crystal & space group & system & functional & volume [Å³ per atom] \\
\hline
C7GeSi8 & Pm, no. 6 & under uniaxial strain of +0.75% in the [010] direction & DFT-PBEsol & 11 \\